Task: estimate the DFT (PBE) result for PdNiSi2 in Pmn21.
Answer: mean atomic volume 13.7 Å³ per atom

Task: estimate the DFT (r2SCAN) result for trigonal K2SnGeSb2 in P3m1 ((1+1) SL).
Answer: calculated band gap 0.30 eV

Q: What does DFT (r2SCAN) give for tetragonal W6ReMo in P-4m2 ((1+1) SL)?
A: The density of electronic states g(E) within roughly 0.4 eV on either side of the Fermi level is 0.550 states/eV per atom.

Q: What does SevenNet-0 (machine-learned potential) give for trigonal LiAgGa2O4 in P3m1 ((2+2) SL)?
A: The formation energy from the elements is -1.42 eV atom⁻¹.

Q: What does DFT (r2SCAN) give for monoclinic HfZrGeSiO8 in P2 ((2+2) SL)?
A: The mass density is 6.850 g/cm³, the mean NN distance is 1.783 Å, the lattice parameter a is 4.795 Å, the b lattice parameter is 10.51 Å, the lattice parameter c is 4.796 Å and the angle β between the conventional lattice vectors a and c is 90.00 deg.

Task: estimate the hybrid DFT (HSE06) result for a sheet of InSe (two layers, turned 180°, Se over In).
Answer: calculated smallest valence-to-conduction band gap at the same k-point 1.885 eV

Q: What does DFT (PBE) give for KTaO3 in Pm-3m?
A: The lattice parameter a is 4.024 Å, the mass density is 6.829 g/cm³, the mean NN distance is 2.179 Å and the mean interatomic distance between potassium and its 12 nearest neighbouring atoms is 2.846 Å.
In the lab, it shows a = 3.98 Å (cubic) and a density of 7.013 g/cm³ (perovskite type, X-ray cell volume).

Q: What does DFT (r2SCAN) give for Ga4PAsSb2 in Cm?
A: The formation energy from the elements is -0.30 eV atom⁻¹.